DFT (PBEsol) gives the band of the O-H stretch of hydrogen-bonded OH bonded to Mo (one mode per cell) at the reacting site after the step O-MoOCl3* + H2O → O-MoOCl2(OH)* + HCl (earlier: MoOCl4 binds at O-H and loses Cl as HCl) on hydroxylated α-cristobalite SiO₂(101) (single silanols, 4.9 OH/nm²) (cell area 1.6 nm²) (remark: not checked against measurements; the product may have lower forms) a per-cell infrared absorption intensity for light polarized normal to the surface of 290 km/mol.